Calculated properties

Q: What does optB88-vdW//r2SCAN+rVV10 give for MoCl5 adsorbed on hydroxylated wz-ZnO(0001) slab with a bridging OH surface density of 5.6 nm⁻² (surface cell area 1.08 nm²) (remark: not checked against measurements; includes a rearrangement of the surface; the polar slab has an unscreened field)?
A: The molecular ΔE_ads (negative for binding) is -4.54 eV.

Q: What does HSE06-D3(BJ)//r2SCAN+rVV10 give for MoO2Cl2 adsorbed on a full inhibitor layer of octylphosphonic acid (bound by OctPO3H2 + OH* → PC8H18O3* + H2O; 4.1 per nm²), less one molecule per cell, on a-SiO2 (4.1 OH/nm²) (surface cell area 1.45 nm²) (remark: not checked against measurements; one patch of a glass that a learned potential made; the reference layer relaxed to a lower form; the slab has a lower form)?
A: The molecular ΔE_ads (negative for binding) is -0.47 eV.

Task: estimate the optB88-vdW//r2SCAN+rVV10 result for trimethylindium adsorbed on a full inhibitor layer of aniline (bound by aniline + OH* → C6H6N* + H2O; 4.2 per nm²), less one molecule per cell, on a-HfO2 (6.7 OH/nm²) (surface cell area 1.19 nm²) (remark: not checked against measurements; one patch of a glass that a learned potential made).
Answer: molecular ΔE_ads (negative for binding) -0.88 eV

Q: What does optB88-vdW//r2SCAN+rVV10 give for Mo(CO)6 adsorbed on a full inhibitor layer of 1-hexyne (bound by BuCCH → C6H9* + ½ H2; 5.6 per nm²), less one molecule per cell, on bare TiN(100) (1.78 nm² cell) (remark: not checked against measurements)?
A: The molecular ΔE_ads (negative for binding) is -0.79 eV.

Task: estimate the rev-vdW-DF2//r2SCAN+rVV10 result for triisobutylaluminium adsorbed on amorphous Si3N4 surface with 4.3 NH2 nm⁻² and 4.3 NH nm⁻² (surface cell area 2.33 nm²) (remark: not checked against measurements; one patch of a glass that a learned potential made; the slab has a lower form).
Answer: molecular ΔE_ads (negative for binding) -1.78 eV

Task: estimate the r2SCAN+rVV10 result for H2O adsorbed on a full inhibitor layer of trimethylamine (bound by NMe3 → C3H8N* + ½ H2; 3.2 per nm²) on Ru (0001), bare (surface cell area 1.57 nm²) (remark: this method missed its lab check on layers' densities and losses; includes a rearrangement of the surface).
Answer: molecular ΔE_ads (negative for binding) -0.60 eV

Q: What does rev-vdW-DF2//r2SCAN+rVV10 give for MoCl5 adsorbed on a full inhibitor layer of benzoic acid (bound by PhCOOH + OH* → C7H5O2* + H2O; 4.5 per nm²), less one molecule per cell, on a-Al2O3 (7.2 OH/nm²) (surface cell area 1.11 nm²) (remark: not checked against measurements; one patch of a glass that a learned potential made; the slab has a lower form)?
A: The molecular ΔE_ads (negative for binding) is -0.69 eV.

Q: What does HSE06-D3(BJ)//r2SCAN+rVV10 give for (1,3-cyclohexadiene)(p-cymene)ruthenium adsorbed on a-MoO3 with 4.1 OH/nm² (Mo native oxide model) (surface cell area 1.46 nm²) (remark: not checked against measurements; one patch of a glass that a learned potential made)?
A: The molecular ΔE_ads (negative for binding) is -1.80 eV.